First-principles data

We ran PBEsol on Ni substituting for Pt (11-fold site) in LaPt₆Ge₃Si [P6̄m2] (1 of 18 replaced) and found that its density of states within about 0.4 eV of the Fermi level is 0.415 states/eV per atom. When Pt substituting for Rh in LaMnRhGe₂ [I4̄m2] (1 of 6 replaced) is calculated with PBEsol, the density of states within about 0.4 eV of the Fermi level is 0.746 states/eV per atom, the spin polarisation near the Fermi level is 3.50 %, the net spin moment of the cell is 0.428 μB and the largest spin moment on one atom is 2.885 μB. We ran r2SCAN on a neutral Nb vacancy (site 3 of 3) in TaNb7 [I4/mmm] (32-atom cell) and found that its density of states within about 0.4 eV of the Fermi level is 1.325 states/eV per atom. When neutral B at an interstitial site in Mg₁₂PdIn₃ [P4/mmm] (calculated in a cell of 32 atoms) is calculated with r2SCAN, the density of states within about 0.4 eV of the Fermi level is 0.382 states/eV per atom. We ran r²SCAN+D3(BJ)-ATM on Ta2AgCuAl2 [Pm] (remark: doubtful: the average over energy may be far from the value at the Fermi level itself, and can even change the other way) and found that its density of states within about 0.4 eV of the Fermi level is 0.567 states/eV per atom. When neutral Ca on the Y site in Ca₃YPt₄ [I4/mmm] (calculated in a cell of 32 atoms) is calculated with PBEsol, the density of states within about 0.4 eV of the Fermi level is 0.295 states/eV per atom. When a neutral missing Si atom (site 3 of 3) in Si₄GeSn₃ [Pmm2] (calculated in a cell of 32 atoms) is calculated with r2SCAN, the density of states within about 0.4 eV of the Fermi level is 0.238 states/eV per atom. When Bi substituting for W (site 1 of 3) in Ta₃W₃Mo [Cm] (1 of 12 replaced) is calculated with HSE06, the density of states within about 0.4 eV of the Fermi level is 0.528 states/eV per atom. We ran HSE03 on a neutral missing F atom (site 2 of 2) in Rb₂PdAgF₆ [I4/mmm] (calculated in a cell of 30 atoms) (remark: doubtful: the run may have ended in a false, metastable or unconverged electronic or spin state) and found that its density of states within about 0.4 eV of the Fermi level is 0.152 states/eV per atom. We ran HSE12s on Lu substituting for Sc in K2ScRuO6 [Fm-3m] (1 in 4) (remark: doubtful: the cells may be in different spin or electronic states, so their differences needn't come from the stated change) and found that its density of states within about 0.4 eV of the Fermi level is 0.304 states/eV per atom. We ran TM on Np2Pt2In [P4/mbm] (remark: not the ground state) and found that its density of states within about 0.4 eV of the Fermi level is 1.501 states/eV per atom, its spin polarisation near the Fermi level is 58.24 % and its largest spin moment on one atom is 3.513 μB. When Chevrel-phase UMo₆S₈ is calculated with r2SCAN, the density of states within about 0.4 eV of the Fermi level is 0.427 states/eV per atom, the spin polarisation near the Fermi level is 50.67 % and the largest spin moment on one atom is 2.390 μB. We ran r²SCAN+SOC on neutral Xe at an interstitial site in La₅Pb₃Se [P6₃/mcm] (calculated in a cell of 36 atoms) and found that its density of states within about 0.4 eV of the Fermi level is 0.691 states/eV per atom. We ran MS-B86bl on RuCo4Al5 [Cmmm] and found that its density of states within about 0.4 eV of the Fermi level is 0.290 states/eV per atom. We ran HSE12s on Cl substituting for O (site 2 of 6) in NbTi₃O₈ [Pmm2] (1 of 16 replaced) and found that its density of states within about 0.4 eV of the Fermi level is 0.190 states/eV per atom. When Ni substituting for Pd (site 2 of 3) in Hf₄RhPd₃ [Pm] (1 of 12 replaced) is calculated with r2SCAN, the density of states within about 0.4 eV of the Fermi level is 0.711 states/eV per atom. When La substituting for Sr in SrPdIn4 [P21/m] (1 in 4) is calculated with PBEsol, the density of states within about 0.4 eV of the Fermi level is 0.376 states/eV per atom. We ran HSE03 on W₃Mo [C2/m] and found that its density of states within about 0.4 eV of the Fermi level is 0.396 states/eV per atom. When Ag substituting for Cu in MgCu₄In [F4̄3m] (1 of 16 replaced) is calculated with PBEsol, the density of states within about 0.4 eV of the Fermi level is 0.394 states/eV per atom. When LaRh₂NiB [P2/m] is calculated with HSE06, the density of states within about 0.4 eV of the Fermi level is 0.147 states/eV per atom. When MnPd₄Cu₄ [I4/mmm] is calculated with PBEsol, the density of states within about 0.4 eV of the Fermi level is 0.489 states/eV per atom, the spin polarisation near the Fermi level is 4.39 % and the largest spin moment on one atom is 3.681 μB. We ran r2SCAN on Hf₆ZrNbN₈ [P3m1] and found that its density of states within about 0.4 eV of the Fermi level is 0.246 states/eV per atom. We ran HSE06 on Mn substituting for Rh in TiRhPtZn [I-4m2] (20% Mn) and found that its density of states within about 0.4 eV of the Fermi level is 0.291 states/eV per atom, its spin polarisation near the Fermi level is -0.10 %, its net spin moment of the cell is 3.302 μB and its largest spin moment on one atom is 4.196 μB. When Ti substituting for Co in L12-ordered CoPt₃ (25% Ti substitution) is calculated with r2SCAN, the density of states within about 0.4 eV of the Fermi level is 0.755 states/eV per atom, the spin polarisation near the Fermi level is -12.49 %, the net spin moment of the cell is 9.091 μB and the largest spin moment on one atom is 2.295 μB. We ran PBEsol on Ba substituting for Ca (site 3 of 5) in SrCa₁₁ [P4/mmm] (1 of 22 replaced) and found that its density of states within about 0.4 eV of the Fermi level is 1.230 states/eV per atom. We ran PBEsol on H substituting for O in Sc₃SnO [Pm3̄m] (1 of 8 replaced) and found that its density of states within about 0.4 eV of the Fermi level is 0.866 states/eV per atom. We ran r²SCAN+SOC on W substituting for Bi in La₈Bi₃Te₄Se [R3̄m] (1 of 6 replaced) and found that its density of states within about 0.4 eV of the Fermi level is 0.512 states/eV per atom. When a neutral missing Sn atom in La₅Ag₂Sn [I4/mcm] (calculated in a cell of 32 atoms) is calculated with PBEsol, the density of states within about 0.4 eV of the Fermi level is 1.280 states/eV per atom. We ran PBEsol on Li substituting for Ga in Sc₂Cu₃Ga [R3̄m] (1 of 4 replaced) and found that its density of states within about 0.4 eV of the Fermi level is 0.830 states/eV per atom. We ran HSE06 on neutral As on the P site in CaNi₄AsP₂ [P4/mmm] (calculated in a cell of 32 atoms) and found that its density of states within about 0.4 eV of the Fermi level is 0.403 states/eV per atom. When a neutral Si vacancy (next to 2 Ge, 3 Mo, 3 Si and 2 Ta) in Ta2MoGe2Si4 [C2] (27-atom cell) is calculated with rev-vdW-DF2, the density of states within about 0.4 eV of the Fermi level is 0.343 states/eV per atom. We ran r2SCAN on CuZn₂GaSe₄ [R3m] and found that its density of states within about 0.4 eV of the Fermi level is 0.206 states/eV per atom.